ZrAl2Ge (I4/mmm) was studied in DFT-r2SCAN, where its crystal elongation from the Wulff construction equals 1.05, its flatness of the Wulff polyhedron equals 1, its Wulff-averaged surface energy equals 1.15 J/m², its E_f of a 5 nm nanoparticle equals -0.311 eV atom⁻¹ and its ECS sphericity equals 0.92.
Within r²SCAN+rVV10, Rb2CrS3 (C2/c) is found to have a crystal elongation from the Wulff construction of 1.05, a flatness of the Wulff polyhedron of 1.46, a Wulff area ratio A_{hkl}/A_total for the dominant form of 35 %, a Wulff-averaged surface energy of 0.31 J/m², an E_f of a 5 nm nanoparticle of -1.100 eV atom⁻¹ and an ECS sphericity of 0.90.
Within DFT-r2SCAN, MgZr2In5 (#55) is found to have a crystal elongation from the Wulff construction of 1, a flatness of the Wulff polyhedron of 1.03, a Wulff area ratio A_{hkl}/A_total for the dominant form of 46.5 %, a Wulff-averaged surface energy of 0.75 J/m², an E_f of a 5 nm nanoparticle of -0.204 eV atom⁻¹ and an ECS sphericity of 0.88.
Sc5Te6 (#12) was studied in r²SCAN+rVV10, where its crystal elongation from the Wulff construction equals 1.01, its flatness of the Wulff polyhedron equals 1.01, its Wulff area ratio A_{hkl}/A_total for the dominant form equals 61 %, its Wulff-averaged surface energy equals 0.53 J/m², its E_f of a 5 nm nanoparticle equals -1.286 eV atom⁻¹ and its ECS sphericity equals 0.83.
MgHg2ZnTe4 (#82) was studied in r²SCAN+rVV10, where its crystal elongation from the Wulff construction equals 1, its flatness of the Wulff polyhedron equals 1.02, its Wulff area ratio A_{hkl}/A_total for the dominant form equals 63 %, its Wulff-averaged surface energy equals 0.35 J/m², its E_f of a 5 nm nanoparticle equals -0.364 eV atom⁻¹ and its ECS sphericity equals 0.91.
Within r²SCAN+rVV10, SmGa2 (#191) is found to have a crystal elongation from the Wulff construction of 1, a flatness of the Wulff polyhedron of 1.08, a Wulff-averaged surface energy of 1.37 J/m², an E_f of a 5 nm nanoparticle of -0.587 eV atom⁻¹ and an ECS sphericity of 0.92.
Within r²SCAN+rVV10, Au3F8 (#14) is found to have a crystal elongation from the Wulff construction of 1.08, a flatness of the Wulff polyhedron of 1.87, a Wulff area ratio A_{hkl}/A_total for the dominant form of 39 %, a Wulff-averaged surface energy of 0.37 J/m², an E_f of a 5 nm nanoparticle of -1.092 eV atom⁻¹ and an ECS sphericity of 0.83.
Sc3Ir2Cu (#65) was studied in DFT-r2SCAN, where its crystal elongation from the Wulff construction equals 1.04, its flatness of the Wulff polyhedron equals 1.03, its Wulff area ratio A_{hkl}/A_total for the dominant form equals 40 %, its Wulff-averaged surface energy equals 1.72 J/m², its E_f of a 5 nm nanoparticle equals -0.628 eV atom⁻¹ and its ECS sphericity equals 0.95.
Within r²SCAN+rVV10, Li6PbBi (#123) is found to have a crystal elongation from the Wulff construction of 1.05, a flatness of the Wulff polyhedron of 1, a Wulff area ratio A_{hkl}/A_total for the dominant form of 73 %, a Wulff-averaged surface energy of 0.643 J/m², an E_f of a 5 nm nanoparticle of -0.391 eV atom⁻¹ and an ECS sphericity of 0.92.
Within DFT-r2SCAN, Hf3Sb (#82) is found to have a crystal elongation from the Wulff construction of 1, a flatness of the Wulff polyhedron of 1.01, a Wulff area ratio A_{hkl}/A_total for the dominant form of 27 %, a Wulff-averaged surface energy of 1.64 J/m², an E_f of a 5 nm nanoparticle of -0.156 eV atom⁻¹ and an ECS sphericity of 0.97.
Li2BaAu3 (#63) was studied in r²SCAN+rVV10, where its crystal elongation from the Wulff construction equals 1.04, its flatness of the Wulff polyhedron equals 1.002, its Wulff area ratio A_{hkl}/A_total for the dominant form equals 17 %, its Wulff-averaged surface energy equals 0.78 J/m², its E_f of a 5 nm nanoparticle equals -0.456 eV atom⁻¹ and its ECS sphericity equals 0.98.
Within DFT-r2SCAN, Nb3AlC2 (#194) is found to have a crystal elongation from the Wulff construction of 1.19, a flatness of the Wulff polyhedron of 1, a Wulff area ratio A_{hkl}/A_total for the dominant form of 42 %, a Wulff-averaged surface energy of 2.33 J/m², an E_f of a 5 nm nanoparticle of -0.388 eV atom⁻¹ and an ECS sphericity of 0.93.
SrAu2In2 (#62) was studied in r²SCAN+rVV10, where its crystal elongation from the Wulff construction equals 1, its flatness of the Wulff polyhedron equals 1, its Wulff area ratio A_{hkl}/A_total for the dominant form equals 30 %, its Wulff-averaged surface energy equals 0.931 J/m², its E_f of a 5 nm nanoparticle equals -0.447 eV atom⁻¹ and its ECS sphericity equals 0.96.
Within DFT-r2SCAN, Zr2IrAl3 (#194) is found to have a crystal elongation from the Wulff construction of 1.18, a flatness of the Wulff polyhedron of 1, a Wulff-averaged surface energy of 1.882 J/m², an E_f of a 5 nm nanoparticle of -0.588 eV atom⁻¹ and an ECS sphericity of 0.96.
2H β-gallium monoselenide was studied in r²SCAN+rVV10, where its crystal elongation from the Wulff construction equals 1, its flatness of the Wulff polyhedron equals 5.67, its Wulff area ratio A_{hkl}/A_total for the dominant form equals 72 %, its Wulff-averaged surface energy equals 0.30 J/m², its E_f of a 5 nm nanoparticle equals -0.584 eV atom⁻¹ and its ECS sphericity equals 0.60.
RbDyMgSe3 (#63) was studied in r²SCAN+rVV10, where its crystal elongation from the Wulff construction equals 1.06, its flatness of the Wulff polyhedron equals 1.55, its Wulff area ratio A_{hkl}/A_total for the dominant form equals 38 %, its Wulff-averaged surface energy equals 0.48 J/m², its E_f of a 5 nm nanoparticle equals -1.691 eV atom⁻¹ and its ECS sphericity equals 0.87.
Within DFT-r2SCAN, MnAl6 (#63) is found to have a crystal elongation from the Wulff construction of 1.07, a flatness of the Wulff polyhedron of 1.01, a Wulff-averaged surface energy of 1.26 J/m², an E_f of a 5 nm nanoparticle of 0.032 eV atom⁻¹ and an ECS sphericity of 0.97.
Within DFT-r2SCAN, YHf3Ir2 (#26) is found to have a crystal elongation from the Wulff construction of 1.04, a flatness of the Wulff polyhedron of 1.14, a Wulff area ratio A_{hkl}/A_total for the dominant form of 19 %, a Wulff-averaged surface energy of 1.774 J/m², an E_f of a 5 nm nanoparticle of -0.519 eV atom⁻¹ and an ECS sphericity of 0.96.
Within DFT-r2SCAN, HfTi3 (P63/mmc) is found to have a crystal elongation from the Wulff construction of 1.05, a flatness of the Wulff polyhedron of 1, a Wulff area ratio A_{hkl}/A_total for the dominant form of 30.1 %, a Wulff-averaged surface energy of 2.12 J/m², an E_f of a 5 nm nanoparticle of 0.332 eV atom⁻¹ and an ECS sphericity of 0.98.
Sc5GaS4 (#87) was studied in r²SCAN+rVV10, where its crystal elongation from the Wulff construction equals 1, its flatness of the Wulff polyhedron equals 1, its Wulff-averaged surface energy equals 0.916 J/m², its E_f of a 5 nm nanoparticle equals -1.709 eV atom⁻¹ and its ECS sphericity equals 0.83.
Within r²SCAN+rVV10, In4GeSb2Te (#121) is found to have a crystal elongation from the Wulff construction of 1.06, a flatness of the Wulff polyhedron of 1, a Wulff area ratio A_{hkl}/A_total for the dominant form of 52 %, a Wulff-averaged surface energy of 0.58 J/m², an E_f of a 5 nm nanoparticle of -0.049 eV atom⁻¹ and an ECS sphericity of 0.94.
Within DFT-r2SCAN, Gd2Cu2Tl (#65) is found to have a crystal elongation from the Wulff construction of 1.11, a flatness of the Wulff polyhedron of 1.036, a Wulff area ratio A_{hkl}/A_total for the dominant form of 37 %, a Wulff-averaged surface energy of 1.08 J/m², an E_f of a 5 nm nanoparticle of -0.130 eV atom⁻¹ and an ECS sphericity of 0.95.
HfZr3O8 (I-42m) was studied in DFT-r2SCAN, where its crystal elongation from the Wulff construction equals 1, its flatness of the Wulff polyhedron equals 1.183, its Wulff-averaged surface energy equals 1.37 J/m², its E_f of a 5 nm nanoparticle equals -3.599 eV atom⁻¹ and its ECS sphericity equals 0.92.
HgGaSbTe (#160) was studied in r²SCAN+rVV10, where its crystal elongation from the Wulff construction equals 1.11, its flatness of the Wulff polyhedron equals 1, its Wulff area ratio A_{hkl}/A_total for the dominant form equals 53 %, its Wulff-averaged surface energy equals 0.43 J/m², its E_f of a 5 nm nanoparticle equals -0.068 eV atom⁻¹ and its ECS sphericity equals 0.90.